Simulation summary

Calculations on BaSr3Br4I4 (I4mm, #107) with PET-OMat-S (machine-learned potential) (remark: doubtful: the cell and its end members may not have kept one structure) yield an energy of mixing from BaBrI and SrBrI in the P4/nmm structure of 4.056 meV/atom.